First-principles data

With GFN1-xTB (tight binding), we obtain for HfSi₂N₄ (P2₁/m, No. 11) (remark: doubtful) a hole mass (harmonic mean over directions) of 2.130 m_e. With WC, we obtain for K2PdC2 (P-3m1) (-0.75% biaxial strain in the (10-10) plane) (remark: doubtful) a hole mass (harmonic mean over directions) of 0.706 m_e.